{"compound": "OH adsorbed on AlN(10-10), with one OH on each top Al and one H on each top N", "system": "coverage 1.08 per nm², intact", "method": "RPBE-D3//r²SCAN+rVV10", "remark": "not checked against measurements; the surface is metastable, as it has a lower form; at best metastable, as a reacted form is lower in r2SCAN+rVV10; a bond of the surface opens", "E_slab+ads − E_slab − E_ads,free [eV]": -0.35}